NaRh2ZnAs (I4/mmm), (001) surface
functional: r2SCAN+rVV10
surface energy γ: 0.39 J m⁻²

monoclinic CsAu(BrO3)4 (C2, No. 5)
functional: HSE06 hybrid DFT
calculated minimum direct band gap: 3.85 eV

Si: silicon with 1 C, 1 O, 1 Si and 1 H added, structure 08048a
functional: PBEsol
ΔE vs. initial structure: -0.07 eV

U2Pt2In (P4/mbm)
functional: r2SCAN meta-GGA
E_f: -0.80 eV/atom

orthorhombic TbCoSn2 (Cmcm, No. 63)
functional: r2SCAN meta-GGA
E_f: -0.37 eV/atom

T2-molybdenum borosilicide
functional: r2SCAN meta-GGA
E_f: -0.42 eV/atom

CaAgP3O9 (P-1)
functional: r2SCAN meta-GGA
calculated electronic band gap: 3.67 eV

hexagonal Nb2HSe4 (P-6m2, No. 187)
functional: r2SCAN meta-GGA
density: 5.85 g/cm3
formation energy with respect to competing phases: -62 meV atom⁻¹
cohesion energy: 4.54 eV/atom
Fermi-level density of states: 0.14 per eV per atom